{"compound": "orthorhombic MgIr3", "space_group": "Imm2, No. 44", "method": "optPBE-vdW", "density of states within about 0.2 eV of the Fermi level [states/eV per atom]": 0.506, "mean Fermi velocity [10⁵ m/s]": 5.306}